Computed values

1. Nb₆AgHg₃ [Amm2]: HSEsol+SOC calculated energy gap 0.00 eV
2. HgSe [I4/mmm]: r²SCAN (remark: doubtful: it relaxed to a cell whose proportions differ from the given one's by over 8%) electronic density of states near the Fermi level (within about 0.2 eV) 0.422 states/eV per atom, mean Fermi velocity ⟨v_F⟩ 5.921 10⁵ m/s
3. Cs₂BiF₆ [Fm3̄m]: LDA (remark: doubtful: the average over energy may be far from the value at the Fermi level itself, and can even change the other way) electronic density of states near the Fermi level (within about 0.2 eV) 0.536 states/eV per atom
4. GeHf6C6Sn [R3m]: r²SCAN E_form -0.25 eV per atom